Simulation summary

- MoCl5 adsorbed on fluorinated monoclinic HfO2(-111), with 18.3 F per nm², coverage 0.76 per nm², intact: r²SCAN+rVV10 (remark: the surface is metastable, as it has a lower form; a bond of the surface opens) shortest bond from adsorbate Cl to surface Hf 2.61 Å, shortest bond from adsorbate Mo to surface F 2.19 Å, largest change in Mo-Cl bond length on adsorption 0.268 Å